First-principles data

With ωB97M-V//r2SCAN+rVV10, we obtain for the reaction Al(NMe2)* + F* + HNMe2(g) → Al(NMe2)2* + HF(g) at a top Al atom (originally bonded to 3 O and 3 F) on fluorinated α-Al2O3(0001), with 15.3 F per nm² (1.37 nm² cell) (remark: not checked against measurements; a state may be metastable) a reaction energy for uptake of the ligand of 2.55 eV.